Computed values

clean W(110), isopropoxodimethylaluminium adsorbed on a full inhibitor layer of (dimethylamino)trimethylsilane (bound by SiMe3(NMe2) → SiC5H14N* + ½ H2; 2.0 per nm²), less one molecule per cell,, 10 Pa gas pressure, 1.48 nm² cell / transition-state theory on optB88-vdW//r2SCAN+rVV10 (remark: not checked against measurements; with estimated vibrations) / log10 θ_mol,eq (fractional, non-reactive) at 250 °C 0.0
HfZrO4 in Pc, Si on Hf's site, an ordered alloy, in its lowest form at each charge / hybrid DFT (HSE06) (remark: the supercell may bias an open shell's anisotropy; not checked against measurements) / formation energy relative to the unstrained crystal at -1.5% hydrostatic volume strain, charge +1, Fermi energy at the valence band edge 121 meV / formation energy relative to the unstrained crystal at +1.5% hydrostatic volume strain, charge +1, Fermi energy at the valence band edge -131 meV / E_form(ε_biax = -2%) − E_form(ε_biax = 0), (001) plane, q = +1, E_F = E_V 160 meV / E_form(ε_biax = +2%) − E_form(ε_biax = 0), (001) plane, q = +1, E_F = E_V -257 meV / ΔE_f (q = +1, E_F = E_VBM) at -1% strain under uniaxial stress along [100] 56 meV / ΔE_f (q = +1, E_F = E_VBM) at +1% strain under uniaxial stress along [100] -65 meV
pristine (10-10)-oriented slab of wurtzite-phase ZnO, N atom (in C9H24HfN3; bonded to 2 C and Hf) of the adsorbed product of the step Hf(NEtMe)4 → Hf(NEtMe)3* + NEtMe*, adsorbed at a surface density of 0.75 × 10¹⁴ per cm² / r2SCAN ΔSCF on r2SCAN+rVV10 geometries (remark: its lab check passed, but had no case like this; the product may have lower forms) / binding energy E_b of the nitrogen 1s level with respect to the vacuum level of the surface without adsorbates (calibrated to one measured line) 402.82 eV
polar orthorhombic Hf0.5Zr0.5O2 with Ce substituting for 6.25% of the cations, (111) layer under equibiaxial strain of 0%, one Hf15Zr15Ce2O64 special quasi-random cell, domain-wall-free polarization reversal through the tetragonal phase / DFT-PBEsol (remark: not checked against measurements) / polarisation switching barrier 48.1 meV per formula unit / energy of the switched state relative to the initial state, with the dopant sites unchanged 2.8 meV per formula unit / ferroelectric polarization P_s along c, half of the total reversal 2P_s 51.8 μC/cm2
amorphous Si3N4 film surface with NH2 and NH site densities of 4.3 and 4.3 nm⁻², respectively, tetrakis(tert-butoxo)hafnium adsorbed on a full inhibitor layer of acetylacetone (enol) (bound by Hacac + NH2* → C5H7O2* + NH3; 3.4 per nm²), supercell area of 1.16 nm² / transition-state theory on ωB97M-V//r2SCAN+rVV10 (remark: not checked against measurements; crowded by its periodic images; one patch of a glass that a learned potential made; the slab has a lower form; with estimated vibrations) / Arrhenius E_a for molecular desorption at 250 °C 1.05 eV / base-10 logarithm of the rate constant for desorption of the intact molecule in s⁻¹ at 150 °C 8.3 / base-10 logarithm of the rate constant for desorption of the intact molecule in s⁻¹ at 250 °C 10.7 / base-10 logarithm of the rate constant for desorption of the intact molecule in s⁻¹ at 350 °C 12.3
the reaction AlCl2I* → AlClI* + Cl* on Al/Sc-terminated Al3Sc(111) / rev-vdW-DF2 / length of the breaking Al-Cl bond in the transition state 2.82 Å / rigid-slab imaginary frequency at the first-order saddle point, given as a positive number 78 cm-1 / transition-state net Bader charge of the adsorbate -1.26 e / zero-point vibrational energy correction to the forward reaction barrier -0.02 eV
wurtzite aluminum nitride, point defect Ti_Al, charge +1, atom: Al with 4 N at 1.88 to 1.92 Å, 3.1 Å from the defect / PBEsol ΔSCF on r2SCAN geometries (remark: such values missed their lab check, which had only other elements) / ΔBE(Al 2p) vs. defect-free bulk 0.55 eV
SiI2OCH3 surface species on a TaSi2(10-12) slab with silicon termination / optB88-vdW//rev-vdW-DF2 (remark: the same calculation in rev-vdW-DF2 missed its lab check) / formation energy w.r.t. CH4(g), H2O(g), SiH4(g), HI(g) and H2(g) -2.68 eV